Computed values

| Formula | Symmetry | Case | Functional | Remark | Result | observed |
|---|---|---|---|---|---|---|
| LiBC<sub>4</sub>N<sub>4</sub> | P-43m | - | G₀W₀@r2SCAN | - | fast impact-ionisation onset E<sub>onset</sub> (electrons, G0W0) 12.26 eV; calculated G₀W₀ QP energy gap taken as input to the ionization rates 10.88 eV; hole energy at the onset of rapid impact ionization from G₀W₀ 15.5 eV; hot-electron lifetime 15 eV above the conduction band edge (G0W0) 3.12 fs | - |
| silver sulfide Ag<sub>2</sub>S<sub>3</sub> | C2/c | - | HSE06 | - | calculated smallest valence-to-conduction band separation at the same k-point 2.34 eV; calculated E<sub>gap</sub> with SO coupling 2.27 eV; crystallographic density D<sub>x</sub> 3.85 g/cc; energy above the lowest-energy combination of other phases 90 meV/atom | - |
| chalcopyrite BeGeP<sub>2</sub> | - | - | AMSET without the carriers' screening of phonons (r2SCAN's bands fitted to HSE06's, with spin-orbit coupling) | - | POP share of the total electron scattering rate at 600 K (pure crystal) 94 %; ratio of the maximum n-type power factor along the best axis to the worst-axis power factor at the same carrier concentration (AMSET, 600 K) 1.3; AMSET-calculated best-axis power factor (PF) at 600 K, maximized over electron concentration 42.8 μW/(cm K²); AMSET n-type conductivity at 600 K for n = 10¹⁹ cm⁻³ 132 S/cm; electron mobility at n = 10¹⁹ cm⁻³ and 600 K (AMSET) 82 cm²/(V s) | - |
| corundum-type Ga<sub>2</sub>O<sub>3</sub> | - | - | PBE0 | - | calculated E<sub>gap</sub> 5.36 eV | band gap = 5.1 eV (α, corundum) |
| inverse trirutile Cr2WO6 | P42/mnm | - | r2SCAN+U | - | calculated Kane energy at the minimum direct band gap 0.00 eV; calculated energy of the absorption threshold above the fundamental gap 0.62 eV; birefringence Δn at 589 nm 0.136; index of refraction at 589 nm 2.86 | - |
| Mg3Se2S | Cc | (13-3) surface | r²SCAN | - | E<sub>surf</sub> 0.58 J m-2 | - |
| magnesium cadmium sulfide MgCd<sub>2</sub>S<sub>3</sub> | Cmc2<sub>1</sub> | - | r²SCAN | - | crystallographic density D<sub>x</sub> 3.91 g/cc; energy above the lowest-energy combination of other phases 8 meV/atom; cohesion energy 3.21 eV per atom | - |
| ScMo2O6 | P21/c | - | Boltzmann equation in r2SCAN | without scattering by electrons | ratio of largest to smallest principal lattice thermal conductivity at room temperature from the phonon Boltzmann equation at the r²SCAN level 1.22; smallest principal value of the lattice thermal conductivity tensor at room temperature calculated with the r²SCAN functional 10.55 W/(m K); lattice thermal conductivity (κ<sub>xx</sub> + κ<sub>yy</sub> + κ<sub>zz</sub>)/3 at room temperature (r2SCAN, BTE) 11.52 W/(m K) | - |